Computed values

monoclinic BaBiCr2O8 [C2/m, No. 12] by r2SCAN+U -> bandgap calculated with spin–orbit coupling (SOC) 0.00 eV
CaZnP14 [Pnma] by r2SCAN + SOC -> SOC-induced valence-band spin splitting 0.00 meV, valence-band linear Rashba/Dresselhaus spin-splitting coefficient 0.00 eV Å, conduction band spin-splitting energy 0.00 meV, spin-splitting coefficient α for conduction electrons 0.00 eV Å
rhombohedral Mg3TaRh4 [R-3m, No. 166] by r2SCAN meta-GGA -> unscreened plasma energy of the conduction electrons 3.97 eV, lowest of the three principal unscreened plasma energies 3.57 eV, energy of the lowest-lying plasmon 16.03 eV, negative of the ratio of the real to the imaginary part of the permittivity at 633 nm 0.06, solar absorptance α_s (opaque) 42 %, T_lum (film thickness 10 nm) 25 %
orthorhombic Ba2Pt3Ga5 [Ibam, No. 72] by r2SCAN meta-GGA -> number of 4p electrons per gallium atom in filled states 2.3, Ga 4p-band center vs. E_F (occupied states) -3.15 eV
orthorhombic Ti4C2As [Cmcm, No. 63] by r2SCAN meta-GGA (remark: metallic, and in good metals electrons carry most of the heat) -> K/G 1.58, longitudinal sound velocity v_L 8.07 km/s, S-wave velocity V_S 4.72 km/s, average sound velocity 5.24 km/s, Debye temp. 666 K, glass limit of κ_lat 1.8 W m⁻¹ K⁻¹
orthorhombic BaCaMgSbP [Cmc2_1, No. 36] by r2SCAN + SOC -> SOC-induced valence-band spin splitting 27 meV, valence-band linear Rashba/Dresselhaus spin-splitting coefficient 0.68 eV Å, conduction band spin-splitting energy 0.00 meV
cubic cerium phosphide (CeP) [Fm-3m, No. 225] by r2SCAN+rVV10 -> bulk modulus K 66 GPa
FeRhPt2 [I4/mmm] by r2SCAN meta-GGA -> magnitude of m_s(Fe) with SOC 3.43 Bohr magnetons, magnitude of m_s(Rh) with SOC 0.92 Bohr magnetons, magnitude of m_s(Pt) with SOC 0.42 Bohr magnetons, total spin moment (SOC included) 4.98 μB per formula unit
C22H24N2O6S [P1] by r2SCAN+rVV10 -> n-type DOS effective mass 14 mₑ, N_c at 300 K 1.4e+21 cm^-3, energy offset of the second conduction band from the first 1.41 eV, effective mass (holes) 25 mₑ, m_h* (DOS) 16 mₑ, effective density of states in the valence band at 300 K 1.6e+21 cm^-3
CsGdPo2 [R-3m] by r2SCAN+rVV10 shifted to the HSE06 gap -> RI at 589 nm (polarization ⊥ c) 3.35, refractive index n_c at 589 nm 2.90
orthorhombic La3Mg2Au3In [Amm2, No. 38] by r2SCAN meta-GGA -> N(E_F) with SOC 0.66 per eV per atom
orthorhombic Pd3BiP [Imma, No. 74] by r2SCAN meta-GGA -> number of 4d electrons per palladium atom in filled states 9.2, Pd 4d-band center vs. E_F (occupied states) -3.36 eV, number of 6s electrons per bismuth atom in filled states 1.9, Bi 6s-band center vs. E_F (occupied states) -11.01 eV, number of 6p electrons per bismuth atom in filled states 3.0, Bi 6p-band center vs. E_F (occupied states) -3.50 eV
tetragonal PdPt6Al [P4/mmm, No. 123] by r2SCAN meta-GGA -> interband contribution to ε_2 at 0.5 eV 135, interband contribution to ε_2 at 0.75 eV 83, interband contribution to ε_2 at 1 eV 47, interband contribution to ε_2 at 1.25 eV 37, interband contribution to ε_2 at 1.5 eV 28, interband contribution to ε_2 at 2 eV 21
rhombohedral Ag2HgSnBr6 [R3, No. 146] by r2SCAN+rVV10 -> principal EFG component V_zz at the Sn site 1.45 ×10²¹ V/m², Sn-site field-gradient asymmetry parameter 0.00
monoclinic titanium(III) sulfide (Ti2S3) [P2_1/m, No. 11] by r2SCAN meta-GGA -> elastic tensor component C44 64.7 GPa, elastic tensor component C55 50.4 GPa, elastic tensor component C66 45.4 GPa, elastic tensor component C15 0.6 GPa, elastic tensor component C25 10.6 GPa, elastic tensor component C35 27.0 GPa
rhombohedral V4GeC2 [R-3m, No. 166] by r2SCAN meta-GGA -> interband contribution to ε_2 at 3 eV 16, interband contribution to ε_2 at 5 eV 12
tetragonal Gd2Cu2O2TeS [P4mm, No. 99] by r2SCAN meta-GGA -> magnitude of the S quadrupole coupling constant 5.37 MHz, maximum sulfur nuclear quadrupole resonance (NQR) frequency 2.68 MHz
monoclinic AgGeF5 [C2/c, No. 15] by r2SCAN meta-GGA -> CBM effective mass 0.56 mₑ
tetragonal Mg6ZnCrO8 [P4/mmm, No. 123] by r2SCAN+U -> magnitude of the Cr quadrupole coupling constant 9.74 MHz, maximum chromium nuclear quadrupole resonance (NQR) frequency 4.87 MHz
orthorhombic calcium thioaluminate (CaAl2S4) [Cccm, No. 66] by r2SCAN meta-GGA -> magnitude of the Al quadrupole coupling constant 4.93 MHz, maximum aluminum nuclear quadrupole resonance (NQR) frequency 1.45 MHz
orthorhombic HfZr2O [Pnna, No. 52] by r2SCAN meta-GGA -> CIELAB lightness 77, a* (CIELAB colour) -2, CIE 1976 b* coordinate 3, CIELAB chroma C* 3
tetragonal La2ScPt4Al3 [P-4m2, No. 115] by r2SCAN meta-GGA -> N(E_F) 0.64 per eV per atom
Sr3LaMn2Ti2O12 [P1] by r2SCAN+U -> elastic tensor component C11 320 GPa, elastic tensor component C12 107 GPa, elastic tensor component C13 110 GPa, elastic tensor component C22 297 GPa, elastic tensor component C23 109 GPa, elastic tensor component C33 319 GPa
tetragonal Li3NiOF3 [P4/mmm, No. 123] by HSE06 hybrid DFT -> largest unsigned sphere-projected magnetic moment among nickel sites 1.69 Bohr magnetons